DFT results

HfV2PtS8 in C2/m / HSE06 hybrid DFT / net magnetic moment μ: 0.2 μB per atom
Mo3B4 in Immm / r2SCAN meta-GGA / D(E) averaged from about 0.2 eV below to about 0.2 eV above E_F: 0.418 states/eV per atom